Q: What does CHGNet 0.3.0 (machine-learned potential) give for Y2Co2O3S3 in P-4m2?
A: The lowest zone-center optical phonon frequency (negative if imaginary) is -189.0 cm^-1.

Q: What does rVV10 give for trigonal ordered Si0.5Ge0.5 in P3m1 ((10-10) biaxial strain, ε = +2%)?
A: The lowest zone-center optical phonon frequency (negative if imaginary) is 64.51 cm^-1.